Simulation summary

With DFT (r2SCAN), we obtain for a Zn atom (bonded to 4 O; 2.35 Å from the defect) at interstitial H (charge -1; as a hydroxyl; nearest metals Zn at 2.2 Å, Zn at 2.4 Å, Zn at 2.4 Å, Zn at 2.4 Å and Zn at 2.4 Å) in amorphous In-Zn oxide (In:Zn = 1:3) (remark: such values missed their lab check; a learned potential made the glass; it may ionize in a larger cell; metals trap two of the electrons, and in HSE06 such forms are almost never as stable as charge +1) a ⁶⁷Zn C_Q of 27.3 MHz and a quadrupolar asymmetry parameter ηQ of 0.22.